Calculated properties

At the BEEF-vdW level, B₆C in R3̄m shows a formation energy per atom of -0.06 eV/atom. According to PET-OMat-S (machine-learned potential), ordered ScNbSn₀.₇₅Ge₀.₂₅ in I4mm has a formation energy per atom of -0.48 eV/atom. According to DFT-HSE06, ordered Cd₀.₅Hg₀.₂₅Zn₀.₂₅S in R3m has a formation energy per atom of -0.67 eV/atom. According to r2SCAN+rVV10, PdZn₃N in Pm3̄m has a formation energy per atom of 0.10 eV/atom. According to DFT (LDA), YSc3As3S in Amm2 (remark: doubtful: it includes the strain energy of another functional's geometry) has a formation energy per atom of -1.73 eV/atom. At the DFT-HSE06 level, CdIn₂PbO₆ in R3 shows a formation energy per atom of -1.25 eV/atom. At the DFT-PBEsol level, SrPdP in I4₁md shows a formation energy per atom of -1.03 eV/atom. In the lab, Sr3P2 (phase not stated) shows a formation enthalpy of -152 kcal/mol (298 K). At the DFT (LDA) level, strontium phosphide in P3̄m1 shows a formation energy per atom of -1.17 eV/atom.